monoclinic ordered In₀.₁Ga₀.₄Al₀.₅Sb₀.₈As₀.₂ (102) (P2) by DFT-r2SCAN => γ_surf 0.6 J/m^2
trigonal PtHg₂ (0001) (P3̄m1) by r²SCAN+rVV10 => γ_surf 0.5 J/m^2
tetragonal Y₃AlSi₅ (112) (I4₁md) by DFT-PBEsol => γ_surf 0.9 J/m^2
monoclinic CsGa₆Sb₇ (001) (P2₁) by r²SCAN+rVV10 => γ_surf 0.2 J/m^2
(ClO2)PF6 (C2/c), (10-1) surface by r²SCAN+rVV10 => γ_surf 0.2 J/m^2
YMgAlB6 (Pmma), (210) surface by DFT-r2SCAN => γ_surf 2.1 J/m^2
orthorhombic (NO)(BF₄) (P2₁2₁2₁), (001) facet by r²SCAN+rVV10 => γ_surf 0.2 J/m^2
hexagonal KZnAs (112̄4) (P6₃/mmc) by r²SCAN+rVV10 => γ_surf 0.6 J/m^2
hexagonal NbOF (0001) (P6₃mc) by r²SCAN+rVV10 (remark: may be polar) => γ_surf 0.4 J/m^2
orthorhombic Sr₂AgHgCdV₃O₁₂ (011) (Ibca) by DFT-r2SCAN (remark: may be polar) => γ_surf 0.8 J/m^2
LiVO3 (R3c), (10-14) surface by r²SCAN+rVV10 => γ_surf 1.0 J/m^2
monoclinic Mg₃Nb₂O₈ (010) (C2/m) by DFT-r2SCAN => γ_surf 0.9 J/m^2